DFT results

Q: What does PBEsol+U give for triclinic Ag4Zn2Si2Se3S5 in P1, No. 1 (remark: doubtful: it includes the strain energy of another functional's geometry)?
A: The energy of mixing from Ag2ZnSiS4 and Ag2ZnSiSe4 in the Pc structure is 0.390 meV/atom.